First-principles data

Within r2SCAN, a nearest-neighbor H_i–As_Ga pair in cubic gallium(III) arsenide (charge -1) is found to have a net Bader charge of one arsenic atom located 0.8 Å from the centre of the defect of 0.45 e, a mean Bader charge on 3 As atoms at 2.6 Å from the defect centre of -0.58 e, a mean Bader charge on 3 Ga atoms at 3.1 Å from the defect centre of 0.68 e, a mean Bader charge on 3 As atoms at 3.6 Å from the defect centre of -0.66 e, a net Bader charge of one arsenic atom located 3.7 Å from the centre of the defect of -0.61 e and a mean Bader charge on 4 Ga atoms at 4.3 Å from the defect centre of 0.67 e.